methylated a-SiO2 representing SiOCH, with surface densities of 2.8 nm⁻² for Si-CH3 and 1.4 nm⁻² for OH, reaction O-H* + SiH2(NEt2)2 → O-SiH2(NEt2)* + HNEt2 (SiH2(NEt2)2 = bis(diethylamino)silane), slab cell with a surface area of 1.45 nm² | HSE06-D3(BJ)//r2SCAN+rVV10 (remark: r2SCAN+rVV10 missed its lab check on barriers; a higher saddle may lie on the way; one patch of a glass that a learned potential made; the slab may have a lower form) | ΔE‡ (from the adsorbed state) 0.47 eV | ETS − E(separated reactants) -0.63 eV